Calculated properties

Calculations on a substrate-free HfO$_{2}$ film with a thickness of 8 cation layers, cut parallel to the (101) plane of the polar Pca21 crystal (polar axis ∥ c, O→N substitution on the (+) face and H⁺ added on the (−) face, 1 each per cell (36 Å²)) with PBEsol on r2SCAN+rVV10 geometries (remark: not checked against measurements; sensitive to the arrangement of H) yield a vacuum level difference between the polar faces (positive minus negative) of 0.71 eV.

Calculations on the reaction C2H3O2* + H* → AcOH at a full inhibitor layer of acetic acid (bound by AcOH + OH* → C2H3O2* + H2O; 3.4 per nm²) on a-SiO$_{2}$ with a surface OH coverage of 4.1 per nm² (1.45 nm² of surface per supercell) with transition-state theory on r2SCAN+rVV10 (remark: this method missed its lab check on layers' densities and losses; one patch of a glass that a learned potential made; the slab has a lower form) yield a base-10 logarithm of the product desorption rate constant in s⁻¹ at 250 °C of 10.2.

With r2SCAN, we obtain for wurtzite GaN with Zn on 6.25% of the cation sites and W on 2.08% of the cation sites (stress-free, one quasi-random Ga44Zn3WN48 cell) (remark: the same calculation in r2SCAN+rVV10 missed its lab check) an ion-clamped dielectric constant perpendicular to c of 5.58 and a high-frequency dielectric constant parallel to the c axis of 5.80.

With transition-state theory on r2SCAN+rVV10, we obtain for the reaction Et2S → C2H5S* + C2H5* (Et2S = diethyl sulfide) on pristine Mo(110) (supercell area 1.12 nm², p$_{gas}$ = 10 Pa) (remark: this method missed its lab check on sticking probabilities; with estimated vibrations) a lg(r$_{net}$ / s⁻¹) per site, competing pathways excluded, T = 150 °C of 4.3, a lg(r$_{net}$ / s⁻¹) per site, competing pathways excluded, T = 250 °C of 4.4, a lg(r$_{net}$ / s⁻¹) per site, competing pathways excluded, T = 350 °C of 4.3 and a lg(r$_{net}$ / s⁻¹) per site, competing pathways excluded, T = 450 °C of 4.3.

Calculations on ruthenium (10-11) substrate carrying an adsorbed layer of atomic carbon (slab area 0.93 × 10⁻¹⁴ cm² per cell) with RPBE//rev-vdW-DF2 (remark: lies above a mixture of thinner and denser layers in rev-vdW-DF2) yield an adsorbate formation energy averaged over the layer, 9.7 nm⁻², with chemical potentials set by CH$_{4}$(g) and H$_{2}$(g) of 1.85 eV.

With r2SCAN-D4//ωB97X-D3(BJ), we obtain for gas-phase NH$_{2}$⁺ formation via e⁻ + HfCl$_{2}$(NH$_{2}$)$_{2}$ → HfCl$_{2}$(NH$_{2}$) + NH$_{2}$⁺ + 2e⁻ (remark: not checked against measurements) a thermodynamic threshold (T = 0 K) of 15.51 eV.

Calculations on bcc Mo(100) under a thin melt-quenched Ru layer (layer of 30 atoms per nm², mean of 2 samples, 159 Å² surface cell) with r2SCAN + Boltzmann transport (remark: this method missed its lab check; a learned potential made the layer; the bare face reconstructs in this cell; so thin a layer can crystallize, which makes the result depend on the cell) yield a non-specularity 1 − p of electron scattering (0 if specular) of 0.863 and a thickness-normalized surface resistivity contribution, Δρ·t per surface, thick film of 11.04 μΩ cm nm.

Calculations on B on Ga's site in ZnInGaO4 in R3m (ordered model, charge +2, B relaxed off the site) with PBEsol yield a minimum boron–oxygen separation within the combined coordination environment of B and its starting site of 1.46 Å, a B–O stretching force constant for the nearest O among the neighbors of B and of its initial site of 11.5 eV/Å², a distance r(B–O) to the 2nd nearest of the O atoms adjacent to B or to its site before relaxation of 1.52 Å, a k$_{stretch}$(B–O) for the 2nd nearest O neighbouring B or its starting site of 9.3 eV/Å², a distance r(B–O) to the 3rd–4th nearest O (counting atoms neighbouring B or its initial position) of 1.52 Å and a longitudinal spring constant between boron and its 3rd through 4th nearest oxygen atoms among the neighbors of its relaxed and initial positions of 5.5 eV/Å².

Calculations on the gas-phase reaction HF + Si(NH2)4 → NH3 + SiF(NH2)3 (second reactant: a molecular model of an amino group; surface modeled: silicon nitride) with PBE0-D3(BJ)//ωB97X-D3(BJ) (remark: not checked against measurements; part of the path wasn't followed, so the barrier may be higher) yield a Δ‡H at 298 K (singlet PES, referenced to separated reactants) of -3.9 kJ mol⁻¹.

With ωB97M-V/C-PCM//B3LYP-D4, we obtain for the aqueous oxidation of the Si-Ge bond of Si(OSiH3)3-GeH3 (a cluster model of SiGe under its native oxide) by H2O2 (3 further explicit waters, etchant at 1 mol/L, multistep oxidation) (remark: this method missed its lab check; the change with temperature is unreliable; ωB97M-V's barriers for Ge and SiGe are far above those from measured etch rates) a lg(k/s⁻¹) per bond from Eyring theory at 80 °C and c(etchant) = 1 mol/L of -6.0.

With RPBE-D3//r2SCAN+rVV10, we obtain for GaCl3 adsorbed on bare bixbyite In2O3(111) (coverage 0.56 per nm², intact) (remark: not checked against measurements; counts from the monomer, though the vapour can be largely dimers) an adsorbate binding energy E$_{b}$ (more negative = stronger binding) of -2.22 eV.

Calculations on an In atom (neighbours O at 2.11, 2.13, 2.15, 2.22 and 2.27 Å; H at 1.82 Å; nearest metal Zn at 3.17 Å; 1.82 Å from the defect) at interstitial H (charge -1; as H on metal; nearest metals In at 1.8 Å, In at 2.1 Å, Zn at 2.2 Å, Zn at 2.8 Å and Ga at 3.0 Å) in amorphous indium gallium zinc oxide with an atomic ratio of In:Ga:Zn = 4:1:1 with HSE06 ΔSCF on r2SCAN geometries (remark: not checked against measurements; a learned potential made the glass; the structure isn't a minimum in HSE06; usually not the lowest form at this charge; without the cell's charged background, about 0.2 eV higher per unit of positive charge) yield a core-electron binding energy shift ΔCEBE of In 3d from the In mean in the defect-free film of -0.45 eV.